compound & space group & case & theory & remark & result \\
\hline
InSbS & C2/m, monoclinic & - & r2SCAN+rVV10 & - & calculated minimum direct band gap with spin-orbit coupling 1.42 eV \\
In$_3$AsSe$_2$S & Pmn2$_1$, orthorhombic & (110) surface plane, S termination above InSe & r2SCAN+rVV10 & - & surface energy σ 0.5 J m-2 \\
HfZrO$_4$ & Pc, monoclinic & complex formed by a missing O atom and a substitutional Ta impurity at the Hf site, ordered arrangement of the alloy atoms & HSE06 hybrid DFT & some electrons of Ta_Hf(-3) may be the host's own & binding energy for (Ta$_{\mathrm{Hf}}$-V$_{\mathrm{O}}$)′′′ formed from Ta$_{\mathrm{Hf}}$′′′ + V$_{\mathrm{O}}^{×}$ (isolated defects minus complex) 1.25 eV \\
tetragonal ZrO$_2$ & - & Ar interstitial defect & r2SCAN with HSE06 band edges & further charges may be stable & unpaired electron number in the q = +4 state 0.00; unpaired electron number in the q = +2 state 0.00; unpaired electron number in the q = 0 state 0.00; unpaired electron number in the q = -1 state 1 \\
Ge$_2$TeSe & R3m, rhombohedral & Te-on-Ge antisite defect, position 3a, x/a = 0, y/b = 0, z/c = 0.17 & r2SCAN+rVV10 with HSE06 band edges & further charges may be stable & (0/-2) defect level above the top of the valence band 0.22 eV; (0/-2) defect level below the bottom of the conduction band 0.23 eV \\
Ir$_4$Ge$_5$ & P$\bar{4}$c2, tetragonal & (100) surface plane, Ge termination above Ge and 4 Ir, from the bulk band edges & r2SCAN meta-GGA & - & ionization energy 4.6 eV \\
Sr$_3$P$_4$ & Fdd2, orthorhombic & substitutional Si impurity at the P site, crystallographic site 16b, atomic coordinates (0.08, 0.5, 1.0) & DD-RSH-CAM & - & (+1/0) defect level above the top of the valence band 0.48 eV; (+1/0) defect level below the bottom of the conduction band 1.12 eV; (0/-1) defect level above the top of the valence band 0.92 eV; (0/-1) defect level below the bottom of the conduction band 0.69 eV \\
Cd$_2$ZnTe$_3$ & Cc, monoclinic & Te-on-Zn antisite defect & DD-RSH-CAM & - & (-1/-2) defect level above the top of the valence band 1.59 eV; (-1/-2) defect level below the bottom of the conduction band 0.60 eV \\